In2Al2NP3 [Pmm2], neutral In-on-Al antisite, 32-atom cell, from the pure elements | PBEsol | defect formation energy: 1.25 eV
OsO$_2$Cl$_2$ [I4/mmm, tetragonal] | r²SCAN+D3(BJ)-ATM | calculated VBM–CBM gap: 0.00 eV
In$_3$AuCa$_3$Ge$_2$ [P31m, trigonal] | r2SCAN | lattice parameter a: 7.374 Å | lattice parameter c: 4.493 Å
Ga$_5$IrHf [P4/mmm, tetragonal] | LAK | electronic DOS in a window of about ±0.4 eV centered on the Fermi energy: 0.333 states/eV per atom
Bi$_4$In$_2$Ba$_3$ [C2/m, monoclinic] | AM05 | electronic DOS in a window of about ±0.4 eV centered on the Fermi energy: 0.272 states/eV per atom
RhSbO$_4$ [I4$_1$md, tetragonal], (100) face, d$_{slab}$ = 9.8 Å | PBEsol | E$_{vac}$ − E$_F$: 5.97 eV
Al$_3$Pd$_4$Ti [R$\bar{3}$m, rhombohedral] | EAM (force field) | cell volume per atom: 16.4 Å3/atom
Al$_4$CuNiCo$_2$ [Amm2, orthorhombic], neutral aluminum vacancy defect (site 1 of 2), 32-atom host supercell, chemical potentials taken from the elemental phases | PBEsol | defect formation energy: 1.52 eV